First-principles data

With r2SCAN+rVV10, we obtain for BeSnN₂ (#33) a formation energy per atom of -0.53 eV atom⁻¹.
Calculations on MnCo₃H (#107) with r²SCAN yield a formation energy per atom of 0.06 eV atom⁻¹.
Calculations on MgTcO3 (R-3) with r²SCAN yield a formation energy per atom of -2.18 eV atom⁻¹.
Calculations on GaHf₂O₄ (#31) with r²SCAN yield a formation energy per atom of -3.16 eV atom⁻¹.